triclinic C₁₄H₁₉CrNO₂S₂ (space group P1̄)
functional: r²SCAN+rVV10
electron effective mass: 10.00 mₑ